Crystal & Case & Functional & Remark & Mean H-O bond length within the group before the kick [angstrom] & O-H distance at its nearest contact with the surface (before the kick) [Å] & Total Bader charge of the group before recoil [e] & pre-recoil Bader charge Q$_{B}$ of the H that receives the kick [e] \\
\hline
OH-bearing amorphous SiO$_{2}$ in reconstructed form, with HF added at 4.1 per nm² & recoil ejection of H2O from the surface, kick to the intact H$_{2}$O along +normal (outward), no covalent anchoring, H topmost atom, cell area 1.45 nm², 0 K & r2SCAN & a learned potential made the glass & 0.97 & 1.71 & 0.02 & 0.66 \\